Simulation summary

Ca2Cu4ZnSi3 (space group P-4m2, tetragonal), Cu_{Si}⁰ (4-fold site), 30-atom cell, from the pure elements / DFT (r2SCAN) / formation energy 0.9 eV